N3WY (#63) was studied in DFT-r2SCAN, where its hole eff. mass (c direction) equals 0.50 m0, its mh* along a equals 1.4 m0 and its hole mass along the b-axis equals 32 m0.